First-principles data

When a (010)-oriented ordered Mg0.5Cd0.5Se surface (space group #8) (thickness t = 10.6 Å) is calculated with optB86b-vdW, the electron affinity is 4.19 eV.